Task: estimate the PET-OMat-S (machine-learned potential) result for AlGaNAs [Pm].
Answer: polycrystalline shear modulus in the Voigt-Reuss-Hill approximation 43.62 GPa, Young's modulus (Voigt–Reuss–Hill average) 109.4 GPa, Voigt-Reuss-Hill Poisson ratio ν_VRH 0.254, aggregate compressional wave velocity VP 5.401 km/s, transverse wave speed cT in a polycrystalline solid 3.103 km/s and Debye temperature from elastic constants 398.9 K

Task: estimate the EAM (force field) result for beta-PtTi.
Answer: polycrystalline shear modulus in the Voigt-Reuss-Hill approximation 27.62 GPa, Young's modulus (Voigt–Reuss–Hill average) 78.60 GPa, c11 173.5 GPa, c12 167.7 GPa, c44 78.65 GPa and Voigt-Reuss-Hill Poisson ratio ν_VRH 0.423

Task: estimate the PET-OMat-S (machine-learned potential) result for PbSi4C5 [No. 156].
Answer: polycrystalline shear modulus in the Voigt-Reuss-Hill approximation 128.8 GPa, Young's modulus (Voigt–Reuss–Hill average) 307.9 GPa, c11 358.5 GPa, c12 73.57 GPa, c13 58.01 GPa and c33 422.4 GPa

Task: estimate the MACE-MPA-0 (machine-learned potential) result for BaSrNiAsO6 [No. 216].
Answer: polycrystalline shear modulus in the Voigt-Reuss-Hill approximation 73.95 GPa, Young's modulus (Voigt–Reuss–Hill average) 186.2 GPa, c11 210.0 GPa, c12 87.88 GPa and c44 84.04 GPa

Q: What does GGA-PBE give for ordered GaP0.5As0.5 [No. 160]?
A: The polycrystalline shear modulus in the Voigt-Reuss-Hill approximation is 45.66 GPa, the Young's modulus (Voigt–Reuss–Hill average) is 112.0 GPa, the c11 is 136.4 GPa, the c12 is 38.16 GPa and the c13 is 30.01 GPa.

Task: estimate the MACE-MPA-0 (machine-learned potential) result for H2InTiO4 [No. 6].
Answer: polycrystalline shear modulus in the Voigt-Reuss-Hill approximation 60.41 GPa, Young's modulus (Voigt–Reuss–Hill average) 153.7 GPa, Voigt-Reuss-Hill Poisson ratio ν_VRH 0.272, aggregate compressional wave velocity VP 6.292 km/s, transverse wave speed cT in a polycrystalline solid 3.522 km/s and Debye temperature from elastic constants 546.4 K

Q: What does SevenNet-0 (machine-learned potential) give for ScLu2AlO6 [No. 146]?
A: The polycrystalline shear modulus in the Voigt-Reuss-Hill approximation is 78.00 GPa, the Young's modulus (Voigt–Reuss–Hill average) is 201.2 GPa, the c11 is 306.4 GPa, the c12 is 147.6 GPa, the c13 is 97.54 GPa and the c33 is 195.5 GPa.

Task: estimate the PET-OMAD-S (machine-learned potential) result for ScTi6Ta [No. 187].
Answer: polycrystalline shear modulus in the Voigt-Reuss-Hill approximation 36.09 GPa, Young's modulus (Voigt–Reuss–Hill average) 97.57 GPa, c11 155.3 GPa, c12 92.42 GPa, c13 73.46 GPa and c33 200.4 GPa

Task: estimate the MACE-MPA-0 (machine-learned potential) result for RuNiGe2 [No. 4].
Answer: polycrystalline shear modulus in the Voigt-Reuss-Hill approximation 61.04 GPa and Young's modulus (Voigt–Reuss–Hill average) 160.0 GPa

Q: What does MACE-MPA-0 (machine-learned potential) give for Mg2Lu [No. 194]?
A: The polycrystalline shear modulus in the Voigt-Reuss-Hill approximation is 11.93 GPa, the Young's modulus (Voigt–Reuss–Hill average) is 32.78 GPa, the c11 is 61.15 GPa, the c12 is 49.77 GPa, the c13 is 27.67 GPa and the c33 is 62.74 GPa.

Q: What does PET-OMAD-S (machine-learned potential) give for ordered In0.5Al0.5N [No. 156]?
A: The polycrystalline shear modulus in the Voigt-Reuss-Hill approximation is 70.97 GPa, the Young's modulus (Voigt–Reuss–Hill average) is 185.4 GPa, the c11 is 253.0 GPa, the c12 is 115.0 GPa, the c13 is 94.17 GPa and the c33 is 325.1 GPa.

Q: What does rev-vdW-DF2 give for rock-salt germanium monoselenide?
A: The polycrystalline shear modulus in the Voigt-Reuss-Hill approximation is 45.23 GPa, the Young's modulus (Voigt–Reuss–Hill average) is 108.3 GPa, the relative energy vs. the Pnma polymorph is -1.24 meV atom⁻¹, the Voigt-Reuss-Hill Poisson ratio ν_VRH is 0.197, the aggregate compressional wave velocity VP is 4.620 km/s and the transverse wave speed cT in a polycrystalline solid is 2.838 km/s.

Task: estimate the GGA-PBEsol result for Ga3NAs2 [No. 119] (lattice parameters set to Al3NAs2 values).
Answer: polycrystalline shear modulus in the Voigt-Reuss-Hill approximation 48.47 GPa, Young's modulus (Voigt–Reuss–Hill average) 126.0 GPa, c11 182.3 GPa, c12 59.20 GPa, c13 82.18 GPa and c33 134.8 GPa

Task: estimate the MACE-MPA-0 (machine-learned potential) result for Gd2MnCoPb2 [No. 115].
Answer: polycrystalline shear modulus in the Voigt-Reuss-Hill approximation 19.02 GPa, Young's modulus (Voigt–Reuss–Hill average) 51.42 GPa, c11 94.68 GPa, c12 39.37 GPa, c13 41.39 GPa and c33 87.65 GPa

Task: estimate the PET-OMat-S (machine-learned potential) result for K3RbNa4Se4 [No. 215].
Answer: polycrystalline shear modulus in the Voigt-Reuss-Hill approximation 3.00 GPa, Young's modulus (Voigt–Reuss–Hill average) 8.56 GPa, c11 35.16 GPa, c12 11.71 GPa and c44 0.59 GPa

Task: estimate the PET-OMat-S (machine-learned potential) result for bct tin [No. 139] (remark: doubtful: it relaxed to a cell whose proportions differ from the given one's by over 8%).
Answer: polycrystalline shear modulus in the Voigt-Reuss-Hill approximation 7.32 GPa, Young's modulus (Voigt–Reuss–Hill average) 20.93 GPa, c11 56.64 GPa, c12 51.20 GPa, c13 31.28 GPa and c33 107.7 GPa
In experiments on Sn (I41/amd), the Young's modulus is 49.9 GPa (cast). In experiments on Sn (body-centred tetragonal, I41/amd), the shear modulus is 19 GPa.

Task: estimate the GFN1-xTB (tight binding) result for Cu7Zn [No. 10].
Answer: polycrystalline shear modulus in the Voigt-Reuss-Hill approximation 8.60 GPa and Young's modulus (Voigt–Reuss–Hill average) 24.45 GPa

Q: What does EAM (force field) give for FePtPdNi [No. 65]?
A: The polycrystalline shear modulus in the Voigt-Reuss-Hill approximation is 48.58 GPa and the Young's modulus (Voigt–Reuss–Hill average) is 134.7 GPa.

Q: What does EAM (force field) give for Ti2Co3Al3 [No. 115]?
A: The polycrystalline shear modulus in the Voigt-Reuss-Hill approximation is 44.52 GPa, the Young's modulus (Voigt–Reuss–Hill average) is 119.9 GPa, the c11 is 167.8 GPa, the c12 is 114.2 GPa, the c13 is 113.5 GPa and the c33 is 153.5 GPa.

Q: What does PET-OMat-S (machine-learned potential) give for YGaAl2N4 [No. 156] (remark: doubtful: the cell is unstable against strain in DFT)?
A: The polycrystalline shear modulus in the Voigt-Reuss-Hill approximation is 75.66 GPa, the Young's modulus (Voigt–Reuss–Hill average) is 193.7 GPa, the c11 is 262.6 GPa, the c12 is 83.15 GPa, the c13 is 80.27 GPa and the c33 is 310.4 GPa.

Task: estimate the DFT-LDA result for 2H-gallium(III) arsenide.
Answer: polycrystalline shear modulus in the Voigt-Reuss-Hill approximation 45.37 GPa, Young's modulus (Voigt–Reuss–Hill average) 112.9 GPa, c11 140.3 GPa, c12 47.39 GPa and c13 30.78 GPa
Experiment gives GaAs (F-43m) a shear modulus of 47 GPa (polycrystal, 298 K) and a Young's modulus of 116 GPa.

Task: estimate the PET-OMat-S (machine-learned potential) result for CdCu3O4 [No. 156].
Answer: polycrystalline shear modulus in the Voigt-Reuss-Hill approximation 12.28 GPa, Young's modulus (Voigt–Reuss–Hill average) 35.58 GPa, c11 133.0 GPa, c12 101.7 GPa, c13 99.64 GPa and c33 190.8 GPa

Task: estimate the PET-OMAD-S (machine-learned potential) result for Ti5Mo2C3N4 [No. 44].
Answer: polycrystalline shear modulus in the Voigt-Reuss-Hill approximation 155.6 GPa and Young's modulus (Voigt–Reuss–Hill average) 393.5 GPa

Task: estimate the MACE-MPA-0+D3(BJ) (machine-learned potential) result for CdO [F-43m].
Answer: polycrystalline shear modulus in the Voigt-Reuss-Hill approximation 14.13 GPa, Young's modulus (Voigt–Reuss–Hill average) 40.37 GPa, c11 101.6 GPa, c12 90.93 GPa, c44 26.53 GPa and Voigt-Reuss-Hill Poisson ratio ν_VRH 0.429